Computed values

Compound & Symmetry & Theory & Compression modulus [GPa] \\
\hline
orthorhombic Nb$_{2}$CSi & #31 & PET-OMat-S (machine-learned potential) & 165 \\